First-principles data

According to GGA-PBEsol, Ag1 Nb1 (Pm-3m) has an enthalpy of mixing ΔH_mix with respect to pure Im-3m niobium and Im-3m silver of 499.2 meV/atom.